formula  case  theory  remark  result
CH3OH adsorbed on O-precovered Rh(111) with 11.9 O atoms per nm²  in-plane cell area 1.01 nm²  optB88-vdW//rev-vdW-DF2  the same calculation in rev-vdW-DF2 missed its lab check on clean surfaces  adsorption energy (negative values indicate binding) -0.90 eV; E_ads − E_ads(clean surface), positive if weaker -0.20 eV
Σ5 (310)[001] symmetric tilt coincidence-site-lattice boundary in CsCl-type RhAl with Cl occupying the Rh site  Rh substitutional site, 1.2 Å off the boundary plane, 1 solute/0.84 nm²  r2SCAN  not checked against measurements; the solute relaxes over 1 Å off that site  energy of the segregated solute minus that of the solute on a substitutional site in bulk RhAl -1.98 eV
amorphous multicomponent oxide with In, Ga and Zn cations in a mole ratio of 3:2:1  O atom (bonded to 2 In and 1 Ga; 2.71 Å from the defect) at an O vacancy (charge +2; the missing O was bonded to 4 In; nearest metals In at 2.4 Å, In at 2.4 Å, In at 2.6 Å, In at 2.7 Å and Ga at 3.3 Å)  LAK on r²SCAN geometries  such values missed their lab check; a learned potential made the glass; includes a lasting rearrangement of the glass  nuclear quadrupole coupling constant C_Q of ¹⁷O 5.25 MHz
CuAu-I ordered In0.5Ga0.5As  Be-on-Ga substitution (Be_Ga), ordered In and Ga in alternate (001) planes (the actual alloy is mostly disordered), charge -1, point group D2d  r2SCAN  -  average Be–As bond length (4 bonds of the defect Be, 64-site supercell, single k-point) 2.328 angstrom; net integrated spin magnetization 0 μB